Si on Sn's site in free-standing monolayer SnSe (puckered) by r²SCAN+rVV10 (remark: an unsure charge correction; such values missed their lab check) => transition level above valence band (+2/0) 0.12 eV, transition level below conduction band (+2/0) 1.26 eV, transition level relative to the vacuum level (+2/0) -4.53 eV
wurtzite AlN in P63mc, B on Al's site next to Ca on Al's site, charge +1, spin 1, about C1 symmetry, nucleus: Al with 4 N at 1.83 to 1.91 Å, 1.91 Å from the atom with the most spin by PBEsol on HSE06 geometries => quadrupole coupling eQVzz/h of ²⁷Al 5.58 MHz, net spin on the atom (in its Voronoi cell) 0.002 electrons
amorphous Ga-Zn oxide (Ga:Zn = 1:2), Zn atom (bonded to 3 O; to 4 O without the defect; 3.63 Å from the defect) at interstitial H (charge -1; as a hydroxyl; nearest metals Zn at 2.5 Å, Zn at 2.6 Å, Ga at 2.7 Å, Zn at 2.7 Å and Ga at 2.7 Å) by HSE06 on r²SCAN geometries (remark: such values missed their lab check; a learned potential made the glass; metals trap two of the electrons, and in HSE06 such forms are almost never as stable as charge +1; includes a lasting rearrangement of the glass; the sign means little, as η is near 1) => quadrupole coupling C_Q of ⁶⁷Zn 40.0 MHz
amorphous-phase TeO2, reaction Te-O + HF → Te-F + H-O of one molecule with one Te-O bond, representative scissile bond of 1.99 Å, attacked Te center 4-fold coordinated by O, departing O 2-fold by Te with a bond angle of 126° by r²SCAN+rVV10 (remark: a learned potential made the glass; other bonds change too; the molecule splits at another bond first; the attacked bond doesn't fully break) => zero-point correction to the reaction energy (from the free gas and the empty glass) 0.09 eV
non-crystalline In-Ga oxide of metal composition In:Ga = 1:1, O atom (bonded to 3 In; 3.85 Å from the defect) at interstitial H (charge -1; as H on metal; nearest metals Ga at 1.7 Å, In at 1.8 Å, Ga at 2.7 Å, In at 3.1 Å and Ga at 3.3 Å) by HSE06 on r²SCAN geometries (remark: such values missed their lab check; a learned potential made the glass; usually not the lowest form at this charge; includes a lasting rearrangement of the glass) => quadrupole coupling C_Q of ¹⁷O 5.69 MHz
Nb7B4C4 in Immm, orthorhombic, r²SCAN geometry, a < b < c setting by PBEsol + Boltzmann transport with a constant mean free path (remark: not checked against measurements) => transverse orbital magnetoresistance Δρ/ρ (averaged over three axes, with field times mean free path at 100 T nm) 3.9 %, transverse orbital magnetoresistance Δρ/ρ (averaged over three axes, with field times mean free path at 1000 T nm) 94 %, longitudinal orbital magnetoresistance Δρ/ρ (averaged over three axes, with field times mean free path at 100 T nm) 2.0 %, longitudinal orbital magnetoresistance Δρ/ρ (averaged over three axes, with field times mean free path at 1000 T nm) 25 %
4H-SiC, defect pair of Si-site Ga and Si-site Mg, 4H polytype, q = -1, S = 1, h and k sites of the Si sublattice, near-C1 symmetry by DD-PBE0 on HSE06 geometries (remark: the ground state is unsure) => net spin on all the C atoms 1.82 electrons, net spin on all the Ga atoms 0.01 electrons, net spin on all the Mg atoms 0.10 electrons, net spin on all the Si atoms 0.08 electrons
Si(100)-(2×1):F with one F on each dimer atom, etch step (*Si)SiF3 + Cl(g) → *Si• + SiClF3(g) (Cl• breaking the last Si-Si back bond; once the site has reacted with 2 F2), periodic surface cell, 1.18 nm² in area by HSE06-D3(BJ)//r²SCAN+rVV10 with a ωB97M-V cluster correction (remark: not checked against measurements; its electronic state is in doubt) => desorption energy of the gaseous product 0.42 eV
amorphous phase of In-Ga-Zn-O with 2:1:2 cation stoichiometry, O atom (bonded to 1 Ga and 2 Zn; to 1 In, 1 Ga and 2 Zn without the defect; 2.99 Å from the defect) at an O vacancy holding one H (charge +1; as H on metal; the missing O was bonded to 3 In and 1 Zn; nearest metals In at 1.8 Å, Zn at 2.0 Å, In at 2.2 Å, Ga at 3.5 Å and Zn at 3.7 Å) by HSE06 on r²SCAN geometries (remark: such values missed their lab check; a learned potential made the glass; includes a lasting rearrangement of the glass; the sign means little, as η is near 1) => quadrupole coupling C_Q of ¹⁷O -2.40 MHz
an extra In atom in amorphous CaMgSi2O6, charge +2, Fermi level at mid-gap, mean over cells' lowest sites by HSE06 on r²SCAN geometries (remark: not checked against measurements; a learned potential made the glass) => solution energy (against a free In atom) -1.02 eV
adsorbate-free β-Si3N4(0001), etch step Br2(g) → Br (on 1 N and 1 Si) + Br (on 1 Si) (Br2 breaking its Br-Br bond), simulation box with 1.50 nm² in-plane area by rev-vdW-DF2//r²SCAN+rVV10 (remark: not checked against measurements; the surface is metastable, as it has a lower form) => adsorption energy before reaction (negative if bound) -1.47 eV, reaction energy (from the separated reactants to the product) -1.72 eV, energy of the same dissociation (from the separated reactants to its lowest product found, which may be bonded otherwise than in the equation) -2.17 eV
first intermediate in the aqueous cleavage of the Sn-O bond of Sn(OH)3-OSn(OH)2CH3 (a cluster model of a tin-oxo resist) by HF2⁻, 3 further explicit waters, etchant at 1 mol/L, a path on which the metal first binds the new group; at this point: with the bond whole and a new group other than water on the metal by ωB97M-V/SMD//B3LYP-D4 => Sn-O Wiberg bond order (bond to the leaving group) 0.35, intrinsic atomic orbital charge on the central Sn 1.96 e, intrinsic atomic orbital charge on the leaving O -0.85 e, Sn-F Wiberg bond order (new bond) 0.43
bare monoclinic HfO2(-111), surface Hf atom (bonded to 6 O, and to O of the adsorbate; 1.3 Å below the adsorbate-free surface's top heavy atom) beside intact adsorbed EtCOOH, coverage 0.76 per nm² by r²SCAN ΔSCF on r²SCAN+rVV10 geometries (remark: its lab check passed, but had no case like this; its calibration, in a metal, may not carry over; at best metastable, as a reacted form is lower; a bond of the surface opens; less sure for a transition metal in a compound) => core-level Hf 4f7/2 binding energy (from the vacuum level of the adsorbate-free surface, calibrated to one measured line) 21.67 eV
bare Cu(100) slab, F atom (bonded to 2 Cu of the surface; one of 2 alike) of reacted XeF2 (split into Xe (on Cu) and 2 × F (on Cu)), surface concentration Γ = 0.99 nm⁻² by r²SCAN+rVV10 (remark: other products may be lower) => bond length F-Cu (to the surface) 1.94 Å, height above the adsorbate-free surface's top heavy atom 1.5 Å
layered hexagonal phase of AlN with hafnium on 6.25% of the cation sites and a compensating cation-vacancy concentration of 2.08% of those sites, constrained to stay flat, epitaxially strained to the (0001) plane of the wurtzite phase at -1% biaxial strain, single Al44Hf3N48 SQS by r²SCAN (remark: not checked against measurements) => lattice constant a 3.111 Å, lattice constant c 4.572 Å
CuAu-I ordered InGaAs2 in P-4m2, tetragonal, Ga-site Ag, In and Ga in alternate (001) planes (the real alloy is mostly random), charge -2, atom: Ga with 4 As at 2.41 to 2.50 Å, 4.2 Å from the defect by HSE06 ΔSCF on r²SCAN geometries (remark: such values missed their lab check, which had only other elements; one k-point can split like atoms by about 0.3 eV) => core-level Ga 2p binding-energy shift (relative to the perfect crystal) -0.56 eV